Crystal & Symmetry & System & Functional & Remark & Result \\
\hline
gas-phase dissociation WF6(NMe3)⁺ (in loosely held pieces) → WF6⁺ + NMe3 & - & - & ωB97M-V//ωB97X-D3(BJ) & not checked against measurements & dissociation energy at 0 K 6.30 eV \\
Ca-doped polar orthorhombic HfO$_2$ (Pca2₁) with Ca on 3.12% of cation sites and charge-compensating vacancies on 1.56% of O sites & - & Hf$_{31}$CaO$_{63}$ SQS (one configuration), (111) film strained biaxially by +3%, collective polarization reversal with role reversal of polar and spacer layers & HSE06 on r²SCAN+rVV10 geometries & not checked against measurements; may be too low, as this method's own top may lie elsewhere; another path to the same state is lower & switching barrier 19.7 meV per formula unit \\
InF$_2$(C$_2$H$_4$)⁺ formation from gas-phase InF$_3$(C$_2$H$_4$) (e⁻ + InF$_3$(C$_2$H$_4$) → InF$_2$(C$_2$H$_4$)⁺ + F + 2e⁻) & - & - & B2GP-PLYP-D3(BJ)//ωB97X-D3(BJ) & not checked against measurements & thermochemical threshold energy at 0 K 12.37 eV \\
the gas-phase dissociative ionization e⁻ + TaCl3(NMe2) → TaCl3⁺ + NMe2 + 2 e⁻ & - & - & B2GP-PLYP-D3(BJ)//ωB97X-D3(BJ) & not checked against measurements & thermochemical threshold energy at 0 K 11.45 eV \\
the reaction Nb(CH2)(CH3)2Cl2* → Nb(CH3)2Cl2* + CH2* on Si-terminated NbSi2(10-12) & - & - & harmonic transition-state theory on rev-vdW-DF2 & this method missed its lab check on barriers; the surface itself rearranges; the barrier may be far too high, as the path may not begin at the reactant's lowest pose & log10 of the backward rate constant in s⁻¹ (300 °C, per site at unit coverages) -3.4 \\
hcp cobalt & P6$_3$/mmc & diffusion of the Sn$_{\mathrm{Co}}$-v$_{\mathrm{Co}}$ complex, path: the lowest for long-range travel & RPBE & - & migration barrier 1.12 eV \\
zincblende Ge$_{0.5}$Si$_{0.5}$ & F-43m & Y$_{\mathrm{Ge}}$ & DD-RSH-CAM & this method missed its lab check & highest stable charge 1 e; lowest stable charge -1 e \\
monoclinic HfO2 & P21/c & Si on Hf's site next to Si on Hf's site, charge 0, C1 symmetry, local vibrational mode: the highest of 2, mainly a stretch of O-Si & PBEsol at r²SCAN's lattice & its lab check passed, but had no case like this & harmonic wavenumber 897 cm-1 \\